First-principles data

Na2Ca3B5O8(SO4)2(OH)2Cl (space group C2/c) | r²SCAN | nearest neighbours (H–O) 0.97 Å | nearest neighbours (B–O) 1.36 Å | nearest neighbours (S–O) 1.46 Å | nearest neighbours (H–Cl) 2.20 Å | nearest neighbours (Ca–O) 2.36 Å | nearest neighbours (Na–O) 2.38 Å
Cu4Li5P6 (space group Immm) | r²SCAN | nearest neighbours (P–P) 2.16 Å | nearest neighbours (Cu–P) 2.30 Å | nearest neighbours (Li–P) 2.58 Å